Simulation summary

transition-state theory on optB88-vdW//r²SCAN+rVV10 gives the reaction [C4H10N]H* + Hf(NMe2)4 → [C4H10N]Hf(NMe2)3* + HNMe2 (Hf(NMe2)4 = tetrakis(dimethylamido)hafnium) at a full inhibitor layer of butylamine (bound by BuNH2 → C4H11N*; 1.7 per nm²), less one molecule per cell, on amorphous Si3N4 with 4.3 NH2 and 4.3 NH per nm² (1.16 nm² cell, gas at 10 Pa) (remark: not checked against measurements; its edge-sharing tetrahedra may be unusually reactive; one patch of a glass that a learned potential made; the slab has a lower form; with estimated vibrations) a log10 of the net rate per site in s⁻¹, ignoring competing reactions (150 °C) of 1.6, a log10 of the net rate per site in s⁻¹, ignoring competing reactions (250 °C) of 0.9 and a log10 of the net rate per site in s⁻¹, ignoring competing reactions (350 °C) of -0.2.
CCSD(T)//ωB97X-D3(BJ) gives the unimolecular gas-phase decomposition of Fe(OH)$_{2}$ to Fe(OH) + OH (remark: not checked against measurements; a ground state's spin is unsure) a bond dissociation energy at 0 K of 4.64 eV.